{"formula": "platinum indium germanide (Pt₅InGe)", "sg": "P4/mmm", "case": "+1.5% biaxial strain in the (001) plane, other dimensions held", "xc": "r2SCAN-L", "theoretical band gap [eV]": 0.00}
{"formula": "rubidium vanadium telluride (Rb₃VTe₄)", "sg": "I4̄3m", "xc": "LDA", "theoretical band gap [eV]": 0.56}
{"formula": "Pb₃SSe₅Sn₃", "sg": "P3m1", "xc": "M06-SX", "theoretical band gap [eV]": 0.44}
{"formula": "H₃Nb₂Se₆Ta", "sg": "Cc", "xc": "HSE06+D3", "theoretical band gap [eV]": 2.12}